Q: What does a test of r2SCAN+rVV10's magnetic order (no splitting calculated) give for CsMnAs [P4/nmm]?
A: The HSE06-calculated average altermagnetic (AM) splitting of opposite-spin bands is 0.000 eV.